Calculated properties

AlSrSi (space group P-6m2) by r2SCAN → volume 25 Å³/atom
MgSr$_{2}$H$_{6}$ (space group P-3m1) by r2SCAN → magnetic moment 0.0 μB/atom
Re$_{2}$MgSr$_{4}$O$_{12}$ (space group R-3) by r2SCAN → magnetic moment 0.0 μB/atom
PbCd$_{2}$Au$_{2}$ (space group I4/mmm) by r2SCAN → volume 22 Å³/atom
Cr$_{3}$WB$_{4}$ (space group Imm2) by r2SCAN → magnetic moment 0.0 μB/atom
Ga$_{4}$NiPa$_{2}$Sb$_{2}$ (space group I4/mmm) by r2SCAN → density 8.92 g/cm³, energy above competing phases 60 meV/atom, cohesive energy 4.21 eV/atom, states at Fermi level 0.66 per eV per atom
Pt3Sb (space group I4/mmm) by r2SCAN → formation energy -0.2 eV/atom
MoSe2: monolayer MoSe2 with 1 F, 2 Mo, 1 O and 2 H added, structure 6dc969 by PBEsol → energy from the start -0.70 eV
NiLaGe (space group Pnma) by r2SCAN → calculated band gap 0.0 eV
Sn$_{2}$Cu$_{2}$La (space group P4/nmm) by r2SCAN → calculated band gap 0.0 eV
BaLa2PdO5 (space group P4/mbm) by r2SCAN → calculated band gap 2.8 eV
L12 yttrium trialuminide by r2SCAN → magnetic moment 0.0 μB/atom